## cubic NbNiSi (niobium nickel silicide) (space group F-43m)
WC results
E_f: -0.4 eV/atom

## BaGeO3 (space group P63/mmc)
MACE-MPA-0 (machine-learned potential) results
E_f: -2.3 eV/atom

## orthorhombic ScPb2TaO6 (scandium lead tantalum oxide) (space group Amm2)
r2SCAN results
remark: doubtful: it includes the strain energy of another functional's geometry
E_f: -2.6 eV/atom

## hexagonal Ti3ReS8 (titanium rhenium sulfide) (space group P-6m2)
PBE results
remark: doubtful: it includes the strain energy of another functional's geometry
E_f: -0.9 eV/atom